clean GaN(0001) with N adatoms, strained by −3.0% in its plane, reaction 2 N (adatoms) → N2(g) (desorption of a group V dimer) at two adatoms in neighbouring hollows (bare N and bare N), not counting the cost of moving one adatom there from the 2×2 pattern, 0.99 nm² cell by rev-vdW-DF2//r²SCAN+rVV10 (remark: not checked against measurements; a spin crossing wasn't calculated; its electronic state is in doubt; the forward barrier counts from a state in which a bond has already changed) → activation barrier relative to an intermediate 2.84 eV
monoclinic HfO$_2$, oxygen vacancy complexed with oxygen-site carbon (V$_{O}$–C$_{O}$), 4-fold Hf-coordinated O site (mean distance 2.20 Å) and 3-fold Hf-coordinated O site (mean distance 2.08 Å), total magnetic moment 1 μB for q = +1 and 0 μB for q = 0 by HSE06 (remark: one charge is never the lowest (negative U)) → (+/0) thermodynamic transition level above the valence band edge 2.31 eV, donor ionization energy (+/0) 3.41 eV
the aqueous cleavage of the Ge-Ge bond of Ge(GeH3)(OH)2-GeH3 (a cluster model of germanium) by HF, 4 further explicit waters, etchant at 1 mol/L, associative path by LC-ωPBE-D3(BJ)/SMD//B3LYP-D4 (remark: this method missed its lab check; the change with temperature is unreliable; ωB97M-V's barriers for Ge and SiGe are far above those from measured etch rates) → log10 of the reaction rate per bond in 1/s from the Eyring equation at 80 °C with 1 M etchant -11.1
hydrogen-terminated Si(110) surface with one H atom bonded to each topmost Si, reaction Si-H* + InMe3 → Si-InMe2* + CH4 (ligand exchange on a hydrogen-ended surface), 1.25 nm² supercell by transition-state theory on r²SCAN+rVV10 (remark: not checked against measurements) → log_10 r for barrier crossing from the gas phase (r in s⁻¹ per unoccupied site, p = 1 Torr, T = 100 °C) -10.7, log_10 r for barrier crossing from the gas phase (r in s⁻¹ per unoccupied site, p = 1 Torr, T = 200 °C) -8.5, log_10 r for barrier crossing from the gas phase (r in s⁻¹ per unoccupied site, p = 1 Torr, T = 300 °C) -6.9, log_10 r for barrier crossing from the gas phase (r in s⁻¹ per unoccupied site, p = 1 Torr, T = 400 °C) -5.8, log10 surface reaction rate constant (s⁻¹, from the adsorbed state, 100 °C) -3.6, log10 surface reaction rate constant (s⁻¹, from the adsorbed state, 200 °C) -0.2